{"compound": "TiSTe", "space_group": "R-3m", "method": "rVV10", "volume [Å³ per atom]": 24}